Calculated properties

| compound | system | theory | remark | segregation energy from a substitutional site in bulk Al3Sc (negative if bound) [eV] |
|---|---|---|---|---|
| Cu in place of Sc at the Σ11 (113)[1-10] symmetric tilt boundary of an L1_2 Al3Sc bicrystal | substituting on the most open Sc site, one solute atom per 1.11 nm² | r²SCAN | not checked against measurements; the solute relaxes over 1 Å off that site | -0.24 |